Calculated properties

RPBE//rev-vdW-DF2 gives the reaction CoH(PF3)4(g) + 1/2 AlCl3(g) → Co(s) + 1/2 AlCl(g) + 4 PF3(g) + HCl(g) (remark: this method missed its lab check, putting depositions too far uphill) an electronic reaction energy ΔE$_r$ of 3.05 eV, a Gibbs free energy of reaction at 200 °C and 1 bar partial pressure of each gas of -0.26 eV, a Gibbs free energy of reaction at 300 °C and 1 bar partial pressure of each gas of -0.89 eV and a Gibbs free energy of reaction at 400 °C and 1 bar partial pressure of each gas of -1.51 eV.
optB88-vdW//rev-vdW-DF2 predicts that the reaction 37/4 RhSi(s) + [RhCl(CO)2]2(g) → 9/4 Rh5Si3(s) + 2 SiO2(s) + 4 C(s) + 1/2 SiCl4(g) (remark: this method missed its lab check, putting depositions too far uphill) has an electronic reaction energy ΔE$_r$ of -11.79 eV, a Gibbs free energy of reaction at 200 °C and 1 bar partial pressure of each gas of -10.62 eV, a Gibbs free energy of reaction at 300 °C and 1 bar partial pressure of each gas of -10.41 eV and a Gibbs free energy of reaction at 400 °C and 1 bar partial pressure of each gas of -10.18 eV.
optB88-vdW//rev-vdW-DF2 predicts that the reaction TiF4(g) + 4 SiH2I2(g) → TiSi2(s) + 2 SiF2(g) + 4 H2(g) + 4 I2(g) (remark: this method missed its lab check, putting depositions too far uphill) has an electronic reaction energy ΔE$_r$ of 7.19 eV, a Gibbs free energy of reaction at 200 °C and 1 bar partial pressure of each gas of 4.24 eV, a Gibbs free energy of reaction at 300 °C and 1 bar partial pressure of each gas of 3.68 eV and a Gibbs free energy of reaction at 400 °C and 1 bar partial pressure of each gas of 3.12 eV.
optB88-vdW//rev-vdW-DF2 gives the reaction Ir(acac)3(g) + 3/2 SiH4(g) → Ir(s) + 3/2 SiH3OC(CH3)(CHC(CH3)(O))(g) + 3/2 Hacac(g) (Hacac: acetylacetone (enol), acac: acetylacetonate) (remark: this method missed its lab check, putting depositions too far uphill) an electronic reaction energy ΔE$_r$ of -1.34 eV, a Gibbs free energy of reaction at 200 °C and 1 bar partial pressure of each gas of -2.04 eV, a Gibbs free energy of reaction at 300 °C and 1 bar partial pressure of each gas of -2.20 eV and a Gibbs free energy of reaction at 400 °C and 1 bar partial pressure of each gas of -2.35 eV.
RPBE//rev-vdW-DF2 gives the reaction Rh(Me-amd)(CO)2(g) + 6 N2O(g) → Rh(s) + 4 CO2(g) + 2 HCN(g) + 7/2 H2(g) + 6 N2(g) (Me-amd: N,N'-dimethylacetamidinate) (remark: this method missed its lab check, putting depositions too far uphill) an electronic reaction energy ΔE$_r$ of -11.87 eV, a Gibbs free energy of reaction at 200 °C and 1 bar partial pressure of each gas of -18.38 eV, a Gibbs free energy of reaction at 300 °C and 1 bar partial pressure of each gas of -19.51 eV and a Gibbs free energy of reaction at 400 °C and 1 bar partial pressure of each gas of -20.65 eV.
RPBE//rev-vdW-DF2 predicts that the reaction 2 MoOCl4(g) + 7/2 SiH3N(CH3)2(g) → MoSi2(s) + MoO2Cl2(g) + 3/2 SiCl4(g) + 7/2 CH3NCH2(g) + 7 H2(g) (remark: this method missed its lab check, putting depositions too far uphill) has an electronic reaction energy ΔE$_r$ of -0.75 eV, a Gibbs free energy of reaction at 200 °C and 1 bar partial pressure of each gas of -5.80 eV, a Gibbs free energy of reaction at 300 °C and 1 bar partial pressure of each gas of -6.68 eV and a Gibbs free energy of reaction at 400 °C and 1 bar partial pressure of each gas of -7.57 eV.
rev-vdW-DF2 predicts that the reaction Co(acac)2(g) + 2 SiH4(g) → CoSi2(s) + 3 C2H2(g) + 4 CO(g) + 8 H2(g) (acac: acetylacetonate) (remark: this method missed its lab check, putting depositions too far uphill) has an electronic reaction energy ΔE$_r$ of 11.34 eV, a Gibbs free energy of reaction at 200 °C and 1 bar partial pressure of each gas of 1.87 eV, a Gibbs free energy of reaction at 300 °C and 1 bar partial pressure of each gas of 0.21 eV and a Gibbs free energy of reaction at 400 °C and 1 bar partial pressure of each gas of -1.47 eV.
rev-vdW-DF2 predicts that the reaction 45/13 Al3Ta(s) + Al(CH3CH(CH2)CH3)3(g) → 37/13 Al4C3(s) + 45/13 TaC(s) + 27/2 H2(g) (remark: this method missed its lab check, putting depositions too far uphill) has an electronic reaction energy ΔE$_r$ of 0.26 eV, a Gibbs free energy of reaction at 200 °C and 1 bar partial pressure of each gas of -9.43 eV, a Gibbs free energy of reaction at 300 °C and 1 bar partial pressure of each gas of -10.81 eV and a Gibbs free energy of reaction at 400 °C and 1 bar partial pressure of each gas of -12.23 eV.
optB88-vdW//rev-vdW-DF2 predicts that NiSi$_2$(s) formation via Ni(PF$_3$)$_4$(g) + 2 SiH$_3$N(CH$_3$)$_2$(g) → NiSi$_2$(s) + 4 PF$_3$(g) + 2 CH$_3$NCH$_2$(g) + 4 H$_2$(g) (remark: this method missed its lab check, putting depositions too far uphill) has an electronic reaction energy ΔE$_r$ of 3.72 eV, a Gibbs free energy of reaction at 200 °C and 1 bar partial pressure of each gas of -1.52 eV, a Gibbs free energy of reaction at 300 °C and 1 bar partial pressure of each gas of -2.46 eV and a Gibbs free energy of reaction at 400 °C and 1 bar partial pressure of each gas of -3.40 eV.
rev-vdW-DF2 gives the reaction Ru(Me-amd)2(CO)2(g) + SiH4(g) → Ru(s) + SiH3N(C(CH3)(NCH3))(CH3)(g) + CH3NHCHCH2(g) + CH2NH(g) + 2 CO(g) (Me-amd: N,N'-dimethylacetamidinate) (remark: this method missed its lab check, putting depositions too far uphill) an electronic reaction energy ΔE$_r$ of 2.64 eV, a Gibbs free energy of reaction at 200 °C and 1 bar partial pressure of each gas of 0.31 eV, a Gibbs free energy of reaction at 300 °C and 1 bar partial pressure of each gas of -0.15 eV and a Gibbs free energy of reaction at 400 °C and 1 bar partial pressure of each gas of -0.61 eV.
optB88-vdW//rev-vdW-DF2 predicts that the reaction Pt(CH3)2(cod)(g) + 2 SiH2Cl2(g) → PtSi(s) + CH2CHCCH(g) + SiCl2(g) + 2 C2H2(g) + 3 H2(g) + 2 CH3(g) + 2 HCl(g) (cod: 1,5-cyclooctadiene) (remark: this method missed its lab check, putting depositions too far uphill) has an electronic reaction energy ΔE$_r$ of 12.29 eV, a Gibbs free energy of reaction at 200 °C and 1 bar partial pressure of each gas of 5.31 eV, a Gibbs free energy of reaction at 300 °C and 1 bar partial pressure of each gas of 4.08 eV and a Gibbs free energy of reaction at 400 °C and 1 bar partial pressure of each gas of 2.84 eV.
r2SCAN+rVV10//rev-vdW-DF2 predicts that the reaction 4 CoAl(s) + Co(iPr-dad)2(g) → 4 AlN(s) + 5 Co(s) + 8 C(s) + 8 CH4(g) (iPr-dad: 1,4-diisopropyl-1,4-diazabutadiene) (remark: this method missed its lab check, putting depositions too far uphill) has an electronic reaction energy ΔE$_r$ of -13.73 eV, a Gibbs free energy of reaction at 200 °C and 1 bar partial pressure of each gas of -18.50 eV, a Gibbs free energy of reaction at 300 °C and 1 bar partial pressure of each gas of -19.35 eV and a Gibbs free energy of reaction at 400 °C and 1 bar partial pressure of each gas of -20.18 eV.